First-principles data

| compound | system | theory | remark | result |
|---|---|---|---|---|
| Al-P bond breaking by acid hydrolysis (H₃O⁺, aqueous) in the AlCl₂(H₂O)-PH₂ cluster model of AlP | hydrolytic pathway, 1 M etchant, 3 added explicit waters | PBE0-D3(BJ)/SMD//B3LYP-D4 | this method missed its lab check; includes the metal's uptake of water; the metal may hold too few waters | Gibbs free energy of the reactant complex relative to the separated reactants at 25 °C 10.4 kJ/mol; Gibbs free energy of the first transition state (H transfer) relative to the separated reactants at 25 °C 27.1 kJ/mol; relative Gibbs free energy of the intermediate at 25 °C (bond not yet cleaved, nothing new on the metal centre apart from water, separated reactants = 0) -59.6 kJ/mol; free energy of the product complex with respect to the isolated reactants at 25 °C -74.6 kJ/mol |
| Si-C bond oxidation of Si(OH)₂F-CH₂SiH₃ (cluster model for SiC or SiCO) by aqueous HO₂⁻ | reactants plus 3 explicit H2O, etchant conc. 1 M, multistep oxidative route | LC-ωPBE-D3(BJ)/SMD//B3LYP-D4 | this method missed its lab check | Gibbs free energy of the reactant complex relative to the separated reactants at 25 °C -15.9 kJ/mol; ΔG‡(TS1) vs. separated reactants (Si–O formation, 25 °C) 21.0 kJ/mol; G(adduct intermediate) − G(separated reactants) at 25 °C -3.4 kJ/mol; Gibbs energy of the second transition state relative to the separated reactants, C–O forms, Si–C breaks, O–O breaks and H transfer, 25 °C 143.4 kJ/mol; free energy of the product complex with respect to the isolated reactants at 25 °C -317.8 kJ/mol |
| W–O bond cleavage in WO₂(OH)-OWO₂OH (a cluster model of WO₃) by HBr in aqueous solution | 3 extra explicit H2O, [preassociated etchant] = 1 M, via initial coordination of the entering group to the metal | PBE0-D3(BJ)/SMD//B3LYP-D4 | this method missed its lab check; includes the metal's uptake of water; the metal may hold too few waters; forms with a further bridge, which can be much lower, were left out | Gibbs free energy of the reactant complex relative to the separated reactants at 25 °C -10.5 kJ/mol; ΔG‡(TS1) vs. separated reactants (W–Br formation, 25 °C) 5.4 kJ/mol; G_rel of the 1st intermediate (intact bond, new metal-bound group other than H2O, T = 25 °C, referenced to separated reactants) -18.9 kJ/mol; ΔG(separated reactants → TS2) at 25 °C with 2 H transfers in TS2 30.1 kJ/mol; relative free energy of the bond-intact second intermediate bearing a new non-aqua ligand on the metal (25 °C, sum of isolated reactants set to zero) 4.7 kJ/mol; Gibbs free energy of TS3 (W-O bond cleavage) relative to the separated reactants at 25 °C 29.2 kJ/mol |
| breaking of the Si-Ge bond in a cluster model of SiGe, SiH₂(GeH₃)-GeH₃, on reaction with OH⁻ in the aqueous phase | 6 additional explicit H₂O, etchant at 1 mol L⁻¹, associative reaction path | ωB97M-V/SMD//B3LYP-D4 | this method missed its lab check | Gibbs free energy of the reactant complex relative to the separated reactants at 25 °C 29.4 kJ/mol; ΔG‡(TS1) vs. separated reactants (Si–O formation, 25 °C) 51.2 kJ/mol; free-energy difference at 25 °C (first intermediate, an adduct, minus separated reactants) 20.5 kJ/mol; Gibbs energy of the Si–Ge cleavage transition state (TS2) at 25 °C measured from the reactants at infinite separation 54.6 kJ/mol; second-intermediate free energy referenced to the free reactants (bond broken, entering group bonded to the centre, 25 °C) 12.7 kJ/mol; ΔG‡ for H transfer via TS3 measured from the separated reactants at 25 °C 22.8 kJ/mol |
| OH⁻-induced Si–Si cleavage of Si(SiH₃)(OH)₂-SiH₃ in water (cluster model for Si) | 4 additional explicit H₂O, etchant at 1 mol L⁻¹, associative reaction path | ωB97M-V/C-PCM//B3LYP-D4 | this method missed its lab check | Gibbs free energy of the reactant complex relative to the separated reactants at 25 °C -22.0 kJ/mol; ΔG‡(TS1) vs. separated reactants (Si–O formation, 25 °C) 28.1 kJ/mol; free-energy difference at 25 °C (first intermediate, an adduct, minus separated reactants) 6.0 kJ/mol; second-intermediate free energy referenced to the free reactants (bond broken, entering group bonded to the centre, 25 °C) -26.4 kJ/mol; ΔG‡ for H transfer via TS3 measured from the separated reactants at 25 °C -14.4 kJ/mol; free energy of the product complex with respect to the isolated reactants at 25 °C -128.9 kJ/mol |
| oxidation of Si(SiH₃)₂F-H at its Si-H bond by CH3C(O)OOH with added HF in aqueous solution (cluster model of Si) | 3 additional explicit water molecules, 1 M preassociated etchant, stepwise oxidation | LC-ωPBE-D3(BJ)/SMD//B3LYP-D4 | this method missed its lab check | Gibbs free energy of the reactant complex relative to the separated reactants at 25 °C 19.2 kJ/mol; G(adduct intermediate) − G(separated reactants) at 25 °C 33.4 kJ/mol; relative Gibbs free energy of transition state 2 vs. separated reactants, H–O bond forming, Si–H and O–O bonds breaking and 2 H transfers, at 25 °C 113.3 kJ/mol; free energy of the product complex with respect to the isolated reactants at 25 °C -430.7 kJ/mol |
| acid hydrolysis by H₃O⁺ of the Si–H bond of the silicon model cluster Si(SiH₃)₂(OH)–H in water | reactants plus 3 explicit H2O, etchant conc. 1 M, direct non-adduct route | DLPNO-CCSD(T)/CBS//B3LYP-D4 plus ωB97M-V/SMD solvation | this method missed its lab check; probably too high, as the hydronium must stay beside the bond | Gibbs free energy of the reactant complex relative to the separated reactants at 25 °C 30.6 kJ/mol; ΔG_TS relative to the free reactants at 25 °C (Si–O formed, Si–H broken, 2 H transferred) 125.0 kJ/mol; free energy of the product complex with respect to the isolated reactants at 25 °C -30.7 kJ/mol |
| the aqueous oxidation of the Si-Si bond of Si(SiH3)(OH)2-SiH3 (a cluster model of silicon) by HO2⁻ | 1 further explicit water, etchant at 1 mol/L, multistep oxidation | ωB97M-V/C-PCM//B3LYP-D4 | this method missed its lab check; with so few waters the separated reactants lie too high, so the etchant seems too reactive | Gibbs free energy of the reactant complex relative to the separated reactants at 25 °C -21.6 kJ/mol; G(adduct intermediate) − G(separated reactants) at 25 °C -27.9 kJ/mol; G(TS2) − G(separated reactants) for Si–O bond making, Si–Si and O–O bond breaking and H transfer at 25 °C -15.1 kJ/mol; free energy of the product complex with respect to the isolated reactants at 25 °C -572.6 kJ/mol |